DFT results

Calculations on manganese ruthenium silicide (Mn2RuSi) [Pmmm, #47] with PBEsol+DMFT yield a largest paramagnetic-state d-shell local moment at long times of 2.711 μB and a largest instantaneous d-shell magnetic moment of 3.063 μB.
With PBEsol+DMFT, we obtain for the Pt-Rh compound Pt3Rh [Pm-3m, #221] a largest paramagnetic-state d-shell local moment at long times of 0.251 μB, a largest instantaneous d-shell magnetic moment of 1.298 μB and a mass enhancement factor of 1.100.
With PBEsol+DMFT, we obtain for the Mo-Al compound MoAl2 [Cmmm, #65] a largest paramagnetic-state d-shell local moment at long times of 0.269 μB, a largest instantaneous d-shell magnetic moment of 1.718 μB and a mass enhancement factor of 1.259.
With PBEsol+DMFT, we obtain for rubidium chromium sulfide (RbCrS2) [R3m, #160] (+2% isotropic strain within the (10-10) plane) a largest paramagnetic-state d-shell local moment at long times of 3.169 μB and a largest instantaneous d-shell magnetic moment of 3.365 μB.